a dielectric-dependent hybrid with spin–orbit coupling predicts that the junction between PbSnₓTi₁₋ₓO₃ (x = 0.75) and CaHfO₃, (001) orientation, at the in-plane lattice constant of PbSn₀.₇₅Ti₀.₂₅O₃ (remark: this method failed a lab check: barrier for electrons) has a conduction band offset (CaHfO₃ relative to PbSn₀.₇₅Ti₀.₂₅O₃) of 2.36 eV.

HSE06 with spin–orbit coupling predicts that In0.4375Ga0.5625As/In0.125Al0.875As0.6875Sb0.3125 on In0.875Al0.125As(001) has a conduction band offset (In₀.₁₂₅Al₀.₈₇₅As₀.₆₈₇₅Sb₀.₃₁₂₅ relative to In₀.₄₃₇₅Ga₀.₅₆₂₅As) of 0.937 eV, a valence band offset (In₀.₄₃₇₅Ga₀.₅₆₂₅As relative to In₀.₁₂₅Al₀.₈₇₅As₀.₆₈₇₅Sb₀.₃₁₂₅) of 0.156 eV, a computed bandgap of In₀.₄₃₇₅Ga₀.₅₆₂₅As of 0.304 eV and a computed bandgap of In₀.₁₂₅Al₀.₈₇₅As₀.₆₈₇₅Sb₀.₃₁₂₅ of 1.40 eV.

HSE06 with spin–orbit coupling predicts that the junction between Si₀.₅Ge₀.₃₇₅Sn₀.₁₂₅ and Ge, (001) orientation, at the in-plane lattice constant of Si₀.₂₅Ge₀.₇₅ has a conduction band offset (Ge relative to Si₀.₅Ge₀.₃₇₅Sn₀.₁₂₅) of 0.146 eV, a valence band offset (Si₀.₅Ge₀.₃₇₅Sn₀.₁₂₅ relative to Ge) of -0.251 eV, a computed bandgap of Si₀.₅Ge₀.₃₇₅Sn₀.₁₂₅ of 0.809 eV and a computed bandgap of Ge of 0.704 eV.

HSE06 with spin–orbit coupling predicts that the junction between InₓGa₁₋ₓAs (x = 0.75) and AlAs₁₋ₓSbₓ (x = 0.875), (110) orientation, at the in-plane lattice constant of InAs has a conduction band offset (AlAs₀.₁₂₅Sb₀.₈₇₅ relative to In₀.₇₅Ga₀.₂₅As) of 1.42 eV, a valence band offset (In₀.₇₅Ga₀.₂₅As relative to AlAs₀.₁₂₅Sb₀.₈₇₅) of -0.103 eV, a computed bandgap of In₀.₇₅Ga₀.₂₅As of 0.174 eV and a computed bandgap of AlAs₀.₁₂₅Sb₀.₈₇₅ of 1.49 eV.

HSE06 with spin–orbit coupling gives In0.125Ga0.875As0.6875P0.3125/Al0.25Ga0.75As0.625P0.375 on GaAs(001) a conduction band offset (Al₀.₂₅Ga₀.₇₅As₀.₆₂₅P₀.₃₇₅ relative to In₀.₁₂₅Ga₀.₈₇₅As₀.₆₈₇₅P₀.₃₁₂₅) of 0.267 eV, a valence band offset (In₀.₁₂₅Ga₀.₈₇₅As₀.₆₈₇₅P₀.₃₁₂₅ relative to Al₀.₂₅Ga₀.₇₅As₀.₆₂₅P₀.₃₇₅) of 0.141 eV, a computed bandgap of In₀.₁₂₅Ga₀.₈₇₅As₀.₆₈₇₅P₀.₃₁₂₅ of 1.44 eV and a computed bandgap of Al₀.₂₅Ga₀.₇₅As₀.₆₂₅P₀.₃₇₅ of 1.85 eV.

HSE06 with spin–orbit coupling predicts that Hg0.6875Zn0.1875Cd0.125Te/Hg0.375Cd0.625S0.25Te0.75 on CdTe(110) has a conduction band offset (Hg₀.₃₇₅Cd₀.₆₂₅S₀.₂₅Te₀.₇₅ relative to Hg₀.₆₈₇₅Zn₀.₁₈₇₅Cd₀.₁₂₅Te) of 0.0323 eV, a valence band offset (Hg₀.₆₈₇₅Zn₀.₁₈₇₅Cd₀.₁₂₅Te relative to Hg₀.₃₇₅Cd₀.₆₂₅S₀.₂₅Te₀.₇₅) of 0.214 eV, a computed bandgap of Hg₀.₆₈₇₅Zn₀.₁₈₇₅Cd₀.₁₂₅Te of 0.132 eV and a computed bandgap of Hg₀.₃₇₅Cd₀.₆₂₅S₀.₂₅Te₀.₇₅ of 0.378 eV.

HSE06 with spin–orbit coupling predicts that the junction between InₓGa₁₋ₓAs (x = 0.4375) and InₓAl₁₋ₓAs (x = 0.1875), (001) orientation, at the in-plane lattice constant of In₀.₅Al₀.₅As has a conduction band offset (In₀.₁₈₇₅Al₀.₈₁₂₅As relative to In₀.₄₃₇₅Ga₀.₅₆₂₅As) of 0.740 eV, a valence band offset (In₀.₄₃₇₅Ga₀.₅₆₂₅As relative to In₀.₁₈₇₅Al₀.₈₁₂₅As) of 0.382 eV, a computed bandgap of In₀.₄₃₇₅Ga₀.₅₆₂₅As of 0.645 eV and a computed bandgap of In₀.₁₈₇₅Al₀.₈₁₂₅As of 1.77 eV.

HSE06 with spin–orbit coupling gives the junction between InₓGa₁₋ₓAs (x = 0.4375) and AlAs₁₋ₓSbₓ (x = 0.375), (001) orientation, at the in-plane lattice constant of In₀.₃₇₅Al₀.₆₂₅As a conduction band offset (AlAs₀.₆₂₅Sb₀.₃₇₅ relative to In₀.₄₃₇₅Ga₀.₅₆₂₅As) of 0.749 eV, a valence band offset (In₀.₄₃₇₅Ga₀.₅₆₂₅As relative to AlAs₀.₆₂₅Sb₀.₃₇₅) of 0.0870 eV, a computed bandgap of In₀.₄₃₇₅Ga₀.₅₆₂₅As of 0.719 eV and a computed bandgap of AlAs₀.₆₂₅Sb₀.₃₇₅ of 1.55 eV.

HSE06 with spin–orbit coupling predicts that the junction between In₀.₂₅Ga₀.₇₅As₀.₃₁₂₅P₀.₆₈₇₅ and InₓAl₁₋ₓP (x = 0.1875), (001) orientation, at the in-plane lattice constant of GaAs has a conduction band offset (In₀.₁₈₇₅Al₀.₈₁₂₅P relative to In₀.₂₅Ga₀.₇₅As₀.₃₁₂₅P₀.₆₈₇₅) of -0.254 eV, a valence band offset (In₀.₂₅Ga₀.₇₅As₀.₃₁₂₅P₀.₆₈₇₅ relative to In₀.₁₈₇₅Al₀.₈₁₂₅P) of 0.585 eV, a computed bandgap of In₀.₂₅Ga₀.₇₅As₀.₃₁₂₅P₀.₆₈₇₅ of 1.71 eV and a computed bandgap of In₀.₁₈₇₅Al₀.₈₁₂₅P of 2.04 eV.

HSE06 with spin–orbit coupling gives the junction between InₓGa₁₋ₓAs (x = 0.4375) and AlAs, (001) orientation, at the in-plane lattice constant of In₀.₁₂₅Al₀.₈₇₅As a conduction band offset (AlAs relative to In₀.₄₃₇₅Ga₀.₅₆₂₅As) of 0.500 eV, a valence band offset (In₀.₄₃₇₅Ga₀.₅₆₂₅As relative to AlAs) of 0.649 eV, a computed bandgap of In₀.₄₃₇₅Ga₀.₅₆₂₅As of 0.764 eV and a computed bandgap of AlAs of 1.91 eV.

a dielectric-dependent hybrid with spin–orbit coupling predicts that the junction between PbSnO₃ and SrSnO₃, (001) orientation, at the in-plane lattice constant of Ba₀.₅Pb₀.₅Hf₀.₇₅Ti₀.₂₅O₃ (remark: this method failed a lab check: barrier for electrons) has a conduction band offset (SrSnO₃ relative to PbSnO₃) of -0.0502 eV.

HSE06 with spin–orbit coupling predicts that the junction between InₓGa₁₋ₓAs (x = 0.875) and In₀.₃₁₂₅Al₀.₄₃₇₅Ga₀.₂₅As₀.₅Sb₀.₅, (001) orientation, at the in-plane lattice constant of In₀.₃₇₅Al₀.₆₂₅As has a conduction band offset (In₀.₃₁₂₅Al₀.₄₃₇₅Ga₀.₂₅As₀.₅Sb₀.₅ relative to In₀.₈₇₅Ga₀.₁₂₅As) of 0.966 eV, a valence band offset (In₀.₈₇₅Ga₀.₁₂₅As relative to In₀.₃₁₂₅Al₀.₄₃₇₅Ga₀.₂₅As₀.₅Sb₀.₅) of -0.219 eV, a computed bandgap of In₀.₈₇₅Ga₀.₁₂₅As of 0.376 eV and a computed bandgap of In₀.₃₁₂₅Al₀.₄₃₇₅Ga₀.₂₅As₀.₅Sb₀.₅ of 1.12 eV.

HSE06 with spin–orbit coupling gives the junction between In₀.₅Ga₀.₅As₀.₉₃₇₅Sb₀.₀₆₂₅ and Al₀.₆₂₅Ga₀.₃₇₅As₀.₅Sb₀.₅, (110) orientation, at the in-plane lattice constant of InP a conduction band offset (Al₀.₆₂₅Ga₀.₃₇₅As₀.₅Sb₀.₅ relative to In₀.₅Ga₀.₅As₀.₉₃₇₅Sb₀.₀₆₂₅) of 0.971 eV, a valence band offset (In₀.₅Ga₀.₅As₀.₉₃₇₅Sb₀.₀₆₂₅ relative to Al₀.₆₂₅Ga₀.₃₇₅As₀.₅Sb₀.₅) of -0.00771 eV, a computed bandgap of In₀.₅Ga₀.₅As₀.₉₃₇₅Sb₀.₀₆₂₅ of 0.561 eV and a computed bandgap of Al₀.₆₂₅Ga₀.₃₇₅As₀.₅Sb₀.₅ of 1.52 eV.

HSE06 with spin–orbit coupling predicts that the junction between InAs and In₀.₃₇₅Al₀.₆₂₅As₀.₄₃₇₅Sb₀.₅₆₂₅, (001) orientation, at the in-plane lattice constant of InP has a conduction band offset (In₀.₃₇₅Al₀.₆₂₅As₀.₄₃₇₅Sb₀.₅₆₂₅ relative to InAs) of 1.13 eV, a valence band offset (InAs relative to In₀.₃₇₅Al₀.₆₂₅As₀.₄₃₇₅Sb₀.₅₆₂₅) of -0.199 eV, a computed bandgap of InAs of 0.319 eV and a computed bandgap of In₀.₃₇₅Al₀.₆₂₅As₀.₄₃₇₅Sb₀.₅₆₂₅ of 1.24 eV.

HSE06 with spin–orbit coupling predicts that the junction between Ge and AlₓGa₁₋ₓAs (x = 0.75), (110) orientation, at the in-plane lattice constant of GaAs (remark: this method failed a lab check: barrier for electrons) has a conduction band offset (Al₀.₇₅Ga₀.₂₅As relative to Ge) of 0.151 eV.

HSE06 with spin–orbit coupling gives the junction between InₓGa₁₋ₓAs (x = 0.6875) and In₀.₁₈₇₅Al₀.₈₁₂₅As₀.₅₆₂₅Sb₀.₄₃₇₅, (001) orientation, at the in-plane lattice constant of InP a conduction band offset (In₀.₁₈₇₅Al₀.₈₁₂₅As₀.₅₆₂₅Sb₀.₄₃₇₅ relative to In₀.₆₈₇₅Ga₀.₃₁₂₅As) of 1.07 eV, a valence band offset (In₀.₆₈₇₅Ga₀.₃₁₂₅As relative to In₀.₁₈₇₅Al₀.₈₁₂₅As₀.₅₆₂₅Sb₀.₄₃₇₅) of 0.00363 eV, a computed bandgap of In₀.₆₈₇₅Ga₀.₃₁₂₅As of 0.477 eV and a computed bandgap of In₀.₁₈₇₅Al₀.₈₁₂₅As₀.₅₆₂₅Sb₀.₄₃₇₅ of 1.55 eV.

HSE06 with spin–orbit coupling predicts that the junction between CdSe and CdₓMg₁₋ₓSe (x = 0.375), (001) orientation, at the in-plane lattice constant of Zn₀.₁₂₅Cd₀.₈₇₅Se has a conduction band offset (Cd₀.₃₇₅Mg₀.₆₂₅Se relative to CdSe) of 0.735 eV, a valence band offset (CdSe relative to Cd₀.₃₇₅Mg₀.₆₂₅Se) of 0.427 eV, a computed bandgap of CdSe of 1.37 eV and a computed bandgap of Cd₀.₃₇₅Mg₀.₆₂₅Se of 2.54 eV.

HSE06 with spin–orbit coupling predicts that In0.25Ga0.75As0.125Sb0.875/AlAs0.375Sb0.625 on GaSb(001) has a conduction band offset (AlAs₀.₃₇₅Sb₀.₆₂₅ relative to In₀.₂₅Ga₀.₇₅As₀.₁₂₅Sb₀.₈₇₅) of 0.421 eV, a valence band offset (In₀.₂₅Ga₀.₇₅As₀.₁₂₅Sb₀.₈₇₅ relative to AlAs₀.₃₇₅Sb₀.₆₂₅) of 0.544 eV, a computed bandgap of In₀.₂₅Ga₀.₇₅As₀.₁₂₅Sb₀.₈₇₅ of 0.361 eV and a computed bandgap of AlAs₀.₃₇₅Sb₀.₆₂₅ of 1.33 eV.

HSE06 with spin–orbit coupling gives the junction between In₀.₃₇₅Ga₀.₆₂₅P₀.₁₂₅Sb₀.₈₇₅ and InₓAl₁₋ₓP (x = 0.75), (001) orientation, at the in-plane lattice constant of GaAs₀.₃₁₂₅Sb₀.₆₈₇₅ a conduction band offset (In₀.₇₅Al₀.₂₅P relative to In₀.₃₇₅Ga₀.₆₂₅P₀.₁₂₅Sb₀.₈₇₅) of -0.00225 eV, a valence band offset (In₀.₃₇₅Ga₀.₆₂₅P₀.₁₂₅Sb₀.₈₇₅ relative to In₀.₇₅Al₀.₂₅P) of 1.15 eV, a computed bandgap of In₀.₃₇₅Ga₀.₆₂₅P₀.₁₂₅Sb₀.₈₇₅ of 0.437 eV and a computed bandgap of In₀.₇₅Al₀.₂₅P of 1.59 eV.

HSE06 with spin–orbit coupling gives the junction between GaAs₁₋ₓPₓ (x = 0.0625) and AlₓGa₁₋ₓAs (x = 0.5), (001) orientation, at the in-plane lattice constant of GaAs a conduction band offset (Al₀.₅Ga₀.₅As relative to GaAs₀.₉₃₇₅P₀.₀₆₂₅) of 0.333 eV, a valence band offset (GaAs₀.₉₃₇₅P₀.₀₆₂₅ relative to Al₀.₅Ga₀.₅As) of 0.269 eV, a computed bandgap of GaAs₀.₉₃₇₅P₀.₀₆₂₅ of 1.35 eV and a computed bandgap of Al₀.₅Ga₀.₅As of 1.96 eV.

HSE06 with spin–orbit coupling predicts that Ge0.875Sn0.125/Si0.25Ge0.75 on Ge(001) has a conduction band offset (Si₀.₂₅Ge₀.₇₅ relative to Ge₀.₈₇₅Sn₀.₁₂₅) of -0.000226 eV, a valence band offset (Ge₀.₈₇₅Sn₀.₁₂₅ relative to Si₀.₂₅Ge₀.₇₅) of 0.405 eV and a computed bandgap of Si₀.₂₅Ge₀.₇₅ of 0.788 eV.

HSE06 with spin–orbit coupling gives the junction between CdTe and CdSe₁₋ₓTeₓ (x = 0.4375), (110) orientation, at the in-plane lattice constant of CdTe a conduction band offset (CdSe₀.₅₆₂₅Te₀.₄₃₇₅ relative to CdTe) of -0.595 eV, a valence band offset (CdTe relative to CdSe₀.₅₆₂₅Te₀.₄₃₇₅) of 0.201 eV, a computed bandgap of CdTe of 1.27 eV and a computed bandgap of CdSe₀.₅₆₂₅Te₀.₄₃₇₅ of 0.873 eV.

HSE06 with spin–orbit coupling predicts that the junction between InₓGa₁₋ₓAs (x = 0.5625) and AlAs₁₋ₓSbₓ (x = 0.875), (001) orientation, at the in-plane lattice constant of InP has a conduction band offset (AlAs₀.₁₂₅Sb₀.₈₇₅ relative to In₀.₅₆₂₅Ga₀.₄₃₇₅As) of 0.911 eV, a valence band offset (In₀.₅₆₂₅Ga₀.₄₃₇₅As relative to AlAs₀.₁₂₅Sb₀.₈₇₅) of -0.336 eV, a computed bandgap of In₀.₅₆₂₅Ga₀.₄₃₇₅As of 0.601 eV and a computed bandgap of AlAs₀.₁₂₅Sb₀.₈₇₅ of 1.18 eV.

HSE06 with spin–orbit coupling gives the junction between InₓGa₁₋ₓAs (x = 0.875) and Al₀.₄₃₇₅Ga₀.₅₆₂₅As₀.₄₃₇₅Sb₀.₅₆₂₅, (001) orientation, at the in-plane lattice constant of In₀.₃₇₅Al₀.₆₂₅As a conduction band offset (Al₀.₄₃₇₅Ga₀.₅₆₂₅As₀.₄₃₇₅Sb₀.₅₆₂₅ relative to In₀.₈₇₅Ga₀.₁₂₅As) of 1.11 eV, a valence band offset (In₀.₈₇₅Ga₀.₁₂₅As relative to Al₀.₄₃₇₅Ga₀.₅₆₂₅As₀.₄₃₇₅Sb₀.₅₆₂₅) of -0.177 eV, a computed bandgap of In₀.₈₇₅Ga₀.₁₂₅As of 0.376 eV and a computed bandgap of Al₀.₄₃₇₅Ga₀.₅₆₂₅As₀.₄₃₇₅Sb₀.₅₆₂₅ of 1.31 eV.

HSE06 with spin–orbit coupling predicts that the junction between InₓGa₁₋ₓAs (x = 0.4375) and InₓAl₁₋ₓAs (x = 0.375), (001) orientation, at the in-plane lattice constant of In₀.₅Al₀.₅As has a conduction band offset (In₀.₃₇₅Al₀.₆₂₅As relative to In₀.₄₃₇₅Ga₀.₅₆₂₅As) of 0.668 eV, a valence band offset (In₀.₄₃₇₅Ga₀.₅₆₂₅As relative to In₀.₃₇₅Al₀.₆₂₅As) of 0.316 eV, a computed bandgap of In₀.₄₃₇₅Ga₀.₅₆₂₅As of 0.645 eV and a computed bandgap of In₀.₃₇₅Al₀.₆₂₅As of 1.63 eV.

HSE06 with spin–orbit coupling gives In0.125Ga0.875Sb/In0.1875Al0.4375Ga0.375Sb on GaSb(001) a conduction band offset (In₀.₁₈₇₅Al₀.₄₃₇₅Ga₀.₃₇₅Sb relative to In₀.₁₂₅Ga₀.₈₇₅Sb) of 0.435 eV, a valence band offset (In₀.₁₂₅Ga₀.₈₇₅Sb relative to In₀.₁₈₇₅Al₀.₄₃₇₅Ga₀.₃₇₅Sb) of 0.171 eV, a computed bandgap of In₀.₁₂₅Ga₀.₈₇₅Sb of 0.453 eV and a computed bandgap of In₀.₁₈₇₅Al₀.₄₃₇₅Ga₀.₃₇₅Sb of 1.06 eV.

HSE06 with spin–orbit coupling predicts that the junction between In₀.₃₇₅Ga₀.₆₂₅As₀.₄₃₇₅Sb₀.₅₆₂₅ and In₀.₁₂₅Al₀.₇₅Ga₀.₁₂₅As₀.₁₂₅Sb₀.₈₇₅, (001) orientation, at the in-plane lattice constant of InAs has a conduction band offset (In₀.₁₂₅Al₀.₇₅Ga₀.₁₂₅As₀.₁₂₅Sb₀.₈₇₅ relative to In₀.₃₇₅Ga₀.₆₂₅As₀.₄₃₇₅Sb₀.₅₆₂₅) of 0.909 eV, a valence band offset (In₀.₃₇₅Ga₀.₆₂₅As₀.₄₃₇₅Sb₀.₅₆₂₅ relative to In₀.₁₂₅Al₀.₇₅Ga₀.₁₂₅As₀.₁₂₅Sb₀.₈₇₅) of 0.127 eV, a computed bandgap of In₀.₃₇₅Ga₀.₆₂₅As₀.₄₃₇₅Sb₀.₅₆₂₅ of 0.323 eV and a computed bandgap of In₀.₁₂₅Al₀.₇₅Ga₀.₁₂₅As₀.₁₂₅Sb₀.₈₇₅ of 1.36 eV.

HSE06 with spin–orbit coupling predicts that In0.8125Ga0.1875As0.5625P0.4375/In0.5Al0.5As on InP(001) has a conduction band offset (In₀.₅Al₀.₅As relative to In₀.₈₁₂₅Ga₀.₁₈₇₅As₀.₅₆₂₅P₀.₄₃₇₅) of 0.420 eV, a valence band offset (In₀.₈₁₂₅Ga₀.₁₈₇₅As₀.₅₆₂₅P₀.₄₃₇₅ relative to In₀.₅Al₀.₅As) of 0.129 eV, a computed bandgap of In₀.₈₁₂₅Ga₀.₁₈₇₅As₀.₅₆₂₅P₀.₄₃₇₅ of 0.880 eV and a computed bandgap of In₀.₅Al₀.₅As of 1.43 eV.

HSE06 with spin–orbit coupling gives the junction between In₀.₁₈₇₅Ga₀.₈₁₂₅As₀.₅₆₂₅P₀.₄₃₇₅ and InₓAl₁₋ₓP (x = 0.5), (001) orientation, at the in-plane lattice constant of GaAs a conduction band offset (In₀.₅Al₀.₅P relative to In₀.₁₈₇₅Ga₀.₈₁₂₅As₀.₅₆₂₅P₀.₄₃₇₅) of 0.0857 eV, a valence band offset (In₀.₁₈₇₅Ga₀.₈₁₂₅As₀.₅₆₂₅P₀.₄₃₇₅ relative to In₀.₅Al₀.₅P) of 0.591 eV, a computed bandgap of In₀.₁₈₇₅Ga₀.₈₁₂₅As₀.₅₆₂₅P₀.₄₃₇₅ of 1.52 eV and a computed bandgap of In₀.₅Al₀.₅P of 2.20 eV.

HSE06 with spin–orbit coupling gives Hg0.5Cd0.5S0.3125Te0.6875/Hg0.375Cd0.625Se0.625Te0.375 on CdTe(001) a conduction band offset (Hg₀.₃₇₅Cd₀.₆₂₅Se₀.₆₂₅Te₀.₃₇₅ relative to Hg₀.₅Cd₀.₅S₀.₃₁₂₅Te₀.₆₈₇₅) of -0.0855 eV, a valence band offset (Hg₀.₅Cd₀.₅S₀.₃₁₂₅Te₀.₆₈₇₅ relative to Hg₀.₃₇₅Cd₀.₆₂₅Se₀.₆₂₅Te₀.₃₇₅) of 0.162 eV, a computed bandgap of Hg₀.₅Cd₀.₅S₀.₃₁₂₅Te₀.₆₈₇₅ of 0.316 eV and a computed bandgap of Hg₀.₃₇₅Cd₀.₆₂₅Se₀.₆₂₅Te₀.₃₇₅ of 0.393 eV.

a dielectric-dependent hybrid with spin–orbit coupling gives the junction between NaTaₓSb₁₋ₓO₃ (x = 0.5) and PbTiO₃, (001) orientation, at the in-plane lattice constant of LSAT (remark: this method failed a lab check: barrier for electrons) a conduction band offset (PbTiO₃ relative to NaTa₀.₅Sb₀.₅O₃) of -1.26 eV.

HSE06 with spin–orbit coupling predicts that the junction between Si₁₋ₓGeₓ (x = 0.90625) and Si₁₋ₓSnₓ (x = 0.0625), (001) orientation, at the in-plane lattice constant of Si₀.₃₇₅Ge₀.₆₂₅ has a conduction band offset (Si₀.₉₃₇₅Sn₀.₀₆₂₅ relative to Si₀.₀₉₃₇₅Ge₀.₉₀₆₂₅) of -0.581 eV, a valence band offset (Si₀.₀₉₃₇₅Ge₀.₉₀₆₂₅ relative to Si₀.₉₃₇₅Sn₀.₀₆₂₅) of 0.563 eV, a computed bandgap of Si₀.₀₉₃₇₅Ge₀.₉₀₆₂₅ of 0.802 eV and a computed bandgap of Si₀.₉₃₇₅Sn₀.₀₆₂₅ of 0.784 eV.